DFT results

- SrPtSn2Ge (I4mm): r²SCAN electrons per atom (filled shells, Ge 4s) 1.6, band centre from the Fermi level (filled shells, Ge 4s) -8.63 eV, electrons per atom (filled shells, Ge 4p) 3.0, band centre from the Fermi level (filled shells, Ge 4p) -3.19 eV
- AuNb₄Te₈ (R3̄m): r2SCAN+rVV10 electrons per atom (filled shells, Te 5p) 4.2, band centre from the Fermi level (filled shells, Te 5p) -3.28 eV
- Tl₃AgMn₂Se₆ (C2/m): r²SCAN electrons per atom (filled shells, Tl 6s) 1.8, band centre from the Fermi level (filled shells, Tl 6s) -4.94 eV, electrons per atom (filled shells, Tl 6p) 1.1, electrons per atom (filled shells, Ag 4d) 9.7, band centre from the Fermi level (filled shells, Ag 4d) -3.81 eV, electrons per atom (filled shells, Mn 3d) 5.3
- CuAuSb (F4̄3m): r²SCAN electrons per atom (filled shells, Cu 3d) 9.7, band centre from the Fermi level (filled shells, Cu 3d) -3.40 eV, electrons per atom (filled shells, Au 5d) 9.7, band centre from the Fermi level (filled shells, Au 5d) -4.65 eV, electrons per atom (filled shells, Sb 5s) 1.8, band centre from the Fermi level (filled shells, Sb 5s) -9.60 eV
- Sr3SiP4 (Pnma): r²SCAN electrons per atom (filled shells, Si 3p) 2.5, electrons per atom (filled shells, P 3p) 4.3, band centre from the valence band top (filled shells, P 3p) -2.05 eV
- Ba2CaFeV2F14 (C2/c): r2SCAN+U electrons per atom (filled shells, Ba 5p) 6.0, band centre from the valence band top (filled shells, Ba 5p) -12.07 eV, electrons per atom (filled shells, Fe 3d) 6.1, band centre from the valence band top (filled shells, Fe 3d) -3.19 eV, electrons per atom (filled shells, V 3d) 2.9, band centre from the valence band top (filled shells, V 3d) -2.80 eV
- LaRh2Ge2 (I4/mmm): r²SCAN electrons per atom (filled shells, La 5d) 2.1, band centre from the Fermi level (filled shells, La 5d) -2.84 eV, electrons per atom (filled shells, La 4f) 0.2, band centre from the Fermi level (filled shells, La 4f) -2.14 eV, electrons per atom (filled shells, Rh 4d) 8.3, band centre from the Fermi level (filled shells, Rh 4d) -3.10 eV
- SrRh₆SbAs₃ (P6̄m2): r²SCAN electrons per atom (filled shells, Rh 4d) 8.4, band centre from the Fermi level (filled shells, Rh 4d) -2.80 eV, electrons per atom (filled shells, Sb 5s) 1.5, band centre from the Fermi level (filled shells, Sb 5s) -11.02 eV, electrons per atom (filled shells, Sb 5p) 3.1, band centre from the Fermi level (filled shells, Sb 5p) -5.21 eV
- NH₄CN₇ (P2₁): r2SCAN+rVV10 electrons per atom (filled shells, C 2p) 2.0, band centre from the valence band top (filled shells, C 2p) -5.84 eV, electrons per atom (filled shells, H 1s) 0.5, band centre from the valence band top (filled shells, H 1s) -7.43 eV, electrons per atom (filled shells, N 2p) 3.2, band centre from the valence band top (filled shells, N 2p) -4.71 eV
- TlGdTe₂ (R3̄m): r2SCAN+rVV10 electrons per atom (filled shells, Te 5s) 1.7, band centre from the valence band top (filled shells, Te 5s) -11.10 eV, electrons per atom (filled shells, Te 5p) 4.5, band centre from the valence band top (filled shells, Te 5p) -2.57 eV
- V3CrFe2 (P4/mmm): r²SCAN electrons per atom (filled shells, V 3d) 3.9, band centre from the Fermi level (filled shells, V 3d) -2.12 eV, electrons per atom (filled shells, Cr 3d) 5.2, band centre from the Fermi level (filled shells, Cr 3d) -1.91 eV, electrons per atom (filled shells, Fe 3d) 6.7, band centre from the Fermi level (filled shells, Fe 3d) -3.05 eV
- C₁₄H₁₀CuN₂O₈ (P1̄): r2SCAN+rVV10 electrons per atom (filled shells, N 2p) 3.2, band centre from the valence band top (filled shells, N 2p) -7.26 eV, electrons per atom (filled shells, H 1s) 0.6, band centre from the valence band top (filled shells, H 1s) -7.04 eV, electrons per atom (filled shells, Cu 3d) 9.3, band centre from the valence band top (filled shells, Cu 3d) -2.11 eV
- K₂Y₄Cu₄Se₉ (C2/m): r²SCAN electrons per atom (filled shells, K 3p) 6.0, band centre from the valence band top (filled shells, K 3p) -14.07 eV, electrons per atom (filled shells, Y 4d) 1.9, electrons per atom (filled shells, Cu 3d) 9.8, band centre from the valence band top (filled shells, Cu 3d) -1.97 eV, electrons per atom (filled shells, Se 4p) 4.9
- CaMgNiH₄ (P2₁3): r²SCAN electrons per atom (filled shells, Ni 3d) 9.1, band centre from the valence band top (filled shells, Ni 3d) -1.35 eV, electrons per atom (filled shells, H 1s) 1.5, band centre from the valence band top (filled shells, H 1s) -4.70 eV
- C8H40N4O16P4 (P21/c): r2SCAN+rVV10 electrons per atom (filled shells, C 2p) 3.2, band centre from the valence band top (filled shells, C 2p) -4.09 eV, electrons per atom (filled shells, H 1s) 0.6, band centre from the valence band top (filled shells, H 1s) -5.17 eV, electrons per atom (filled shells, P 3p) 1.1, band centre from the valence band top (filled shells, P 3p) -4.85 eV
- Zr₂Ti₃S₂ (C2/m): r²SCAN electrons per atom (filled shells, Zr 4d) 3.3, band centre from the Fermi level (filled shells, Zr 4d) -1.81 eV, electrons per atom (filled shells, Ti 3d) 3.1, band centre from the Fermi level (filled shells, Ti 3d) -1.59 eV, electrons per atom (filled shells, S 3p) 4.5, band centre from the Fermi level (filled shells, S 3p) -6.20 eV